* c-elemental silicon, interstitial iron atom, charge 0, spin 1, about Td symmetry, nucleus: Si with 4 Si at 2.36 Å, 5.94 Å from the atom with the most spin, mean of 12 alike: DD-PBE0 on HSE06 geometries site spin magnetisation (Voronoi-cell integration) 0.001 electrons
* α-quartz SiO2 in P3221, interstitial Fe, charge +1, spin 3/2, about C2 symmetry, nucleus: Si with 4 O at 1.59 to 1.65 Å, 2.73 Å from the atom with the most spin: r2SCAN on HSE06 geometries site spin magnetisation (Voronoi-cell integration) -0.001 electrons
* beta-Si3N4 in P63/m, Ti on Si's site, charge -1, spin 1/2, about Cs symmetry, nucleus: Ti with 4 N at 1.93 to 1.99 Å, part of the defect and with the most spin: r2SCAN on HSE06 geometries site spin magnetisation (Voronoi-cell integration) 0.805 electrons
* monoclinic hafnium dioxide in No. 14, nickel at the hafnium position, charge -1, spin 1/2, about C1 symmetry, nucleus: Ni with 6 O at 1.86 to 2.22 Å, part of the defect and with the most spin: DD-PBE0 on HSE06 geometries (remark: the ground state is unsure) site spin magnetisation (Voronoi-cell integration) 0.991 electrons